Computed values

Formula & Symmetry & Theory & K0 [GPa] \\
\hline
rhombohedral Mo6Al7 & R-3m & PET-OMat-S (machine-learned potential) & 162 \\